Simulation summary

When GaGeSe [R-3m] is calculated with HSE06+D3, the magnetization M is 0.0 μ_B/atom.